PtPdGe₂ (space group Pmn2₁), biaxially strained by +1.5% in the (001) plane, cell otherwise fixed
functional: LAK
DOS within ~0.2 eV of E_F: 0.248 states/eV per atom

TiAl3-type Pd₃In
functional: HSE12s
elastic tensor component C13: 142.9 GPa
elastic tensor component C33: 176.5 GPa
elastic tensor component C44: 79.09 GPa
Poisson's ratio (Voigt–Reuss–Hill average): 0.364
polycrystalline longitudinal sound velocity: 4.341 km/s
aggregate shear-wave velocity V_S: 2.009 km/s

Ti₃S₂Se₂Te₂ (space group P3m1)
functional: r²SCAN+D3(BJ)
mean atomic volume: 22.7 Å3/atom

Ba₂PbO₂S₂ (space group P2₁/m)
functional: MACE-MPA-0 (machine-learned potential)
shear modulus (VRH average): 13.00 GPa
aggregate Young's modulus Y (VRH): 34.11 GPa
Poisson's ratio (Voigt–Reuss–Hill average): 0.312
polycrystalline longitudinal sound velocity: 2.941 km/s
aggregate shear-wave velocity V_S: 1.537 km/s
θ_D from the mean sound velocity: 175.2 K

Hf2AuAl (space group I4/mmm)
functional: LAK
DOS within ~0.2 eV of E_F: 0.792 states/eV per atom
average band velocity magnitude at E_F: 4.221 10⁵ m/s

Ba3ZrTi2O9 (space group Amm2), at 6 GPa
functional: PBEsol
electron effective mass m*: 0.59 m_e

Mn₃Sn (space group Fm3̄m), -4.5% [001] uniaxial strain, lateral dimensions fixed
functional: OFR2
remark: not the ground state
magnetization M: 1.73 μB/atom

In₂GaSe₂S (space group P3m1)
functional: SevenNet-l3i5+D3(BJ) (machine-learned potential)
minimum optical phonon frequency ω_min at the Γ point (imaginary modes negative): 12.94 1/cm

Nb₄W₃Mo₂ (space group P3̄m1)
functional: MACE-MPA-0 (machine-learned potential)
mean atomic volume: 16.9 Å3/atom

BaTiIrGa (space group F4̄3m)
functional: SCAN
formation energy from the elements: 0.12 eV atom⁻¹

WRhNi₂ (space group P4/mmm), constrained to the TaRhNi₂ lattice
functional: v2-sregTM
magnetization M: 0.19 μB/atom

GaNbF8 (space group Amm2), on the lattice of InNbF8
functional: rev-vdW-DF2
computed VBM–CBM gap: 3.30 eV

Ti₃SnO₈ (space group P2), +1.5% axial strain in the [100] direction
functional: HSE06
computed smallest direct gap: 4.132 eV

C4H10N4S2 (space group P21/c)
functional: HSE06+D3
calculated density: 1.493 g/cc
mean NN distance: 1.160 Å
length of lattice vector a: 5.891 Å
lattice constant b: 4.968 Å
unit-cell parameter c: 13.86 Å
β (conventional cell): 102.2 deg

Cs₂SrSe₂O₈ (space group R3̄m)
functional: MS0
formation energy from the elements: -1.70 eV atom⁻¹

ZrCrAs (space group Pnma)
functional: MACE-MPA-0 (machine-learned potential)
B_0: 136 GPa